RPBE on rescaled r²SCAN geometries gives a free-standing 1.18 nm thick (001) film of niobium arsenide (NbAs) (space group I4$_1$md, tetragonal) (8 atomic layers thick, inequivalent surfaces, Nb-terminated top covered by an ordered fluorine overlayer at 8.3 atoms nm⁻², T = 300 K, current ∥ the more conductive in-plane ⟨100⟩ axis) (remark: not checked against measurements) a width-normalized ballistic conductance at ΔE$_F$ = -0.2 eV of 8.76 G₀/nm, a width-normalized ballistic conductance at ΔE$_F$ = -0.1 eV of 8.63 G₀/nm, a width-normalized ballistic conductance at ΔE$_F$ = +0.1 eV of 5.37 G₀/nm and a width-normalized ballistic conductance at ΔE$_F$ = +0.2 eV of 3.65 G₀/nm. ωB97X-D3(BJ) gives gaseous Mo(vinyl)F5⁻ (doublet, anion of: pentafluoro(vinyl)molybdenum) a lowest Hirshfeld atomic spin density among the F atoms of -0.01 and a highest fluorine atomic spin population (Hirshfeld) of 0.06. scalar-relativistic r²SCAN gives the As + Cs system (two neutral atoms in free space) (lowest-energy state found, ratio of the interatomic potential to the unscreened nuclear repulsion) (remark: not checked against measurements) a screening function at r = 0.3 Å of 0.122, a screening function at r = 0.35 Å of 0.0964, a screening function at r = 0.4 Å of 0.0766, a screening function at r = 0.45 Å of 0.0607, a screening function at r = 0.5 Å of 0.0491 and a screening function at r = 0.6 Å of 0.0337. DFT (r2SCAN) gives a substitutional Al impurity at the C site ($\mathrm{Al_{C}}$) in 4H-SiC (lowest-energy configuration for each charge state) (remark: the same atoms are lower as another defect; the spin is unsure; not checked against measurements) a relaxation volume in charge state +1 with the Fermi level at the valence band maximum of 17.3 Å3, a relaxation volume of the defect with charge +1, electron chemical potential at the CBM of 17.7 Å3, a dE_f/dε_∥ ((001) biaxial strain, tension positive, charge state +1, E$_F$ = E$_{VBM}$) of -384 meV/% and a linear coefficient of E$_f$(ε) for uniaxial stress in the [100] direction, ε > 0 in tension, charge state +1, ε$_F$ at the VBM of -153 meV/%. r²SCAN+rVV10 gives MeSO3H adsorbed on TiN(111), with a full layer of O in the places of the next N, and H on one O in three (undissociated, 1.08 molecules/nm²) (remark: an idealized termination; at best metastable, as a reacted form is lower in r2SCAN+rVV10) a Q$_{Bader}$(adsorbate), net of -0.04 e and a change in work function on adsorption (ΔΦ) of 1.17 eV. r²SCAN+rVV10//rev-vdW-DF2 gives atomic N adsorbed on Mo/N-terminated β-Mo2N(001) (remark: the same calculation in rev-vdW-DF2 missed its lab check) a formation energy referenced to gas-phase NH$_3$ and H$_2$ of -0.32 eV. DFT (r2SCAN) gives self-trapped holes (a peroxide at charge +2) in amorphous In-Ga-Zn oxide (In:Ga:Zn = 5:1:3) (charge +2, as a peroxide ion, with O bonded to Ga at 1.93 Å, Zn at 2.18 Å, and O bonded to Zn at 2.04 Å, Zn at 2.07 Å, Zn at 2.26 Å) (remark: a learned potential made the glass) an internuclear separation of the bonded O–O pair of 1.507 Å, a highest harmonic vibrational frequency of the defect atoms (host fixed) of 814 cm⁻¹ and a mean Bader atomic charge Q$_B$ of the specified O atoms of -0.71 e. DFT (r2SCAN) gives an O atom (bonded to 1 In, 1 Ga and 1 Zn; to 1 In, 1 Ga and 2 Zn without the defect; 3.49 Å from the defect) at interstitial H (charge +1; as a hydroxyl; nearest metals Zn at 2.3 Å, Ga at 2.5 Å, In at 2.6 Å, Zn at 2.8 Å and In at 2.9 Å) in low-density a-InGaZnO$_4$ model with ρ = 5.53 g·cm⁻³ (remark: such values missed their lab check; a learned potential made the glass) a C_Q (e²qQ/h) of ¹⁷O of 4.22 MHz and an EFG asymmetry parameter η of 0.81. ωB97X-D3(BJ) gives gaseous Al(C5Me5)Me2⁻ (doublet, rearranged, anion of: dimethyl(pentamethylcyclopentadienyl)aluminium) (remark: the ion is at best metastable) a zero-point energy correction of 7.960 eV. r²SCAN+rVV10 predicts that an inhibitor layer of dichlorodimethylsilane (bound by SiMe2Cl2 + H* → SiC2H6Cl* + HCl) on non-crystalline Si$_3$N$_4$ with 4.3 surface NH$_2$ and 4.3 surface NH per square nanometer (inhibitor coverage 0.9 nm⁻² (molecules), 1.16 nm² cell) (remark: one patch of a glass that a learned potential made; the slab has a lower form) has an average Si-N bond length to the surface of 1.68 Å, a mean Q$_{Bader}$ of a molecule's largest adsorbed fragment of 0.77 e and a μ$_{cell}$(inhibited) − μ$_{cell}$(uninhibited), positive for the positive end outward of -0.13 e Å. r²SCAN+rVV10//rev-vdW-DF2 gives Ru(0001) with adsorbed CH$_2$ICHO (remark: the same calculation in rev-vdW-DF2 missed its lab check on binding energies; some starts fell apart, so it may be short-lived) a ΔG$_{ads}$ (harmonic approximation, 200 °C, 10 Pa) of -1.07 eV, a ΔG$_{ads}$ (harmonic approximation, 300 °C, 10 Pa) of -0.78 eV and a ΔG$_{ads}$ (harmonic approximation, 400 °C, 10 Pa) of -0.50 eV. PBEsol on r²SCAN geometries predicts that the antiphase boundary on (110) in cadmium telluride (CdTe) (space group F-43m, cubic) (with in-plane displacement from the ideal configuration, p-type, carrier density 2×10²⁰ cm⁻³) (remark: not checked against measurements) has a planar fault energy of 849 mJ/m². RPBE ΔSCF on r²SCAN+rVV10 geometries predicts that a C atom (in C6H5S; bonded to H and 2 C, and to Co of the surface; C-C 1.43 to 1.44 Å, C-surface Co 2.04 Å; one of 2 alike) of reacted PhSH (split into C6H5S (on Co) and H (on Co)) on clean Co(0001) surface (adsorbate coverage of 1.19 per nm²) (remark: not checked against measurements; other products may be lower) has a core-level C 1s binding-energy shift (relative to C bonded to H and 2 C in gaseous PhSH, 1.39 and 1.39 Å from its heavy neighbours, after adding the adsorbate-free surface's work function) of -1.15 eV. r²SCAN+rVV10 predicts that perovskite CaTiO$_3$:La,Al (3 La_Ca + 3 Al_Ti per 8 f.u.) (one SQS supercell relaxed to zero stress, P1 symmetry) (remark: not checked against measurements) has an average Al–ligand bond length of 1.908 Å, a minimum bond length around Al of 1.881 Å, an effective CN of Al atoms of 6, a largest deviation of Al from its ideal lattice site of 0.05 Å and a largest deviation of O from its ideal lattice site of 0.50 Å. detailed balance with unit sticking on r²SCAN+rVV10//rev-vdW-DF2 predicts that CO$_2$(ads) on the mixed Ni–Si termination of NiSi(010) (unit cell edges b < a < c) (remark: the same calculation in rev-vdW-DF2 missed its lab check on binding energies) has a log10 of the desorption rate constant in s⁻¹ at 200 °C of 2.3, a log10 of the desorption rate constant in s⁻¹ at 300 °C of 4.7 and a log10 of the desorption rate constant in s⁻¹ at 400 °C of 6.3. DFT (r2SCAN) predicts that diffusion of N-site S via N vacancies in gallium nitride (GaN) (path: the lowest for long-range travel within one plane, charge +2) (remark: the pair may not be bound; a rival form or path lies close; not checked against measurements) has a lowest eigenvalue of the saddle-point elastic dipole tensor relative to the orientation-averaged ground state (positive for lattice expansion) of -4.0 eV, a ΔP$_2$ (ΔP$_1$ ≤ ΔP$_2$ ≤ ΔP$_3$), principal values of the saddle-point elastic dipole minus the orientation-averaged ground-state dipole, positive = expansive of 0.1 eV and a maximum eigenvalue of the elastic dipole difference P$_{saddle}$ − ⟨P$_{gs}$⟩, with ⟨ ⟩ the average over orientations (positive = expansive) of 13.4 eV.